{"formula": "PtCl2(CO)* → PtCl2* + CO* reaction on silicon-terminated PtSi(011) (axes b < a < c)", "xc": "rev-vdW-DF2", "transition-state Pt–C bond length for the bond being broken [Å]": 3.65, "magnitude of the TS imaginary frequency with the slab atoms held fixed [cm^-1]": 35, "net QTAIM charge on the adsorbate in the transition state [e]": -1.26, "ZPE correction to the forward barrier [eV]": -0.08}
{"formula": "the reaction Pt(CH2CHCH2)(CH2CCH2)* → Pt(CH2CHCH2)* + CH2CCH2* on Pt(111)", "xc": "rev-vdW-DF2", "remark": "the saddle has no imaginary mode on a rigid slab", "transition-state Pt–C bond length for the bond being broken [Å]": 2.48, "net QTAIM charge on the adsorbate in the transition state [e]": 0.05, "ZPE correction to the forward barrier [eV]": -0.02}